Simulation summary

The (Hf_Zr + La_Zr) complex in baddeleyite (ZrO2) (charge 0, spin 1/2, about C1 symmetry, nucleus: Zr with 7 O at 2.04 to 2.25 Å, 3.19 Å from the atom with the most spin) was studied in HSE06 hybrid DFT (remark: a lower, rearranged state exists), where its quadrupole interaction constant eQV_zz/h for zirconium-91 equals -22.1 MHz, its asymmetry parameter of the electric-field-gradient (EFG) tensor equals 0.57, its local spin population from Voronoi analysis equals -0.004 electrons, its net s-electron spin within the atom's projector augmented-wave sphere equals -0.001 electrons and its atomic d spin population ρd (PAW sphere) equals -0.003 electrons.
Within PBEsol on HSE06 geometries, La on Zr's site next to W on Hf's site in HfZrO4 in Pc (polar orthorhombic phase, Hf and Zr in alternate (001) planes, charge -2, spin 3/2, about C1 symmetry, nucleus: Zr with 7 O at 2.05 to 2.22 Å, 3.48 Å from the atom with the most spin) (remark: not checked against measurements) is found to have a quadrupole interaction constant eQV_zz/h for zirconium-91 of 30.3 MHz.